Computed values

Compound  Case  Functional  Remark  σ_peak (O K-edge absorption, 1st of 4 peaks) [Mb]  O K-edge absorption cross section at the 2nd of 4 peaks [Mb]  Peak absorption cross section σ_peak at the oxygen K edge (3rd peak out of 4) [Mb]  Oxygen K-edge X-ray absorption cross section at peak 4 of 4 [Mb]
amorphous mixed oxide of indium, gallium and zinc in the atomic proportions 4:1:1  O atom (neighbours In at 2.07 Å (which has 6 O), In at 2.16 Å (6 O), In at 2.23 Å (6 O), In at 2.41 Å (6 O)), quenched structure 7, no defects, broadening of 1 eV, energy axis shifted so the ZnO peak matches experiment  r2SCAN with a full core hole  not checked against measurements; a learned potential made the glass  0.92  0.52  0.84  0.86